First-principles data

| Crystal | Case | Functional | N(E) within ~0.2 eV of EF [states/eV per atom] |
|---|---|---|---|
| SrAg2GaS4 | (100) film, about 10 Å thick (on the ordered crystal's own axes) | GGA-PBEsol | 0.419 |